cesium rubidium tin bromide CsRbSnBr6 (F-43m), (1 1 0) facet, 11.8 Å film
functional: GGA-PBE
ionization energy: 6.60 eV